{"compound": "PdPtAu₂Zn₄", "space_group": "P4/mmm", "method": "DFT (PBE)", "theoretical energy band gap [eV]": 0.00}
{"compound": "NiCrF₄", "space_group": "Cmmm", "method": "r2SCAN+U", "maximum local magnetic moment [μ_B]": 3.17, "volume magnetization μ0M [T]": 0.32, "energy by which FM order is favored over the best competing order [meV per magnetic atom]": -31}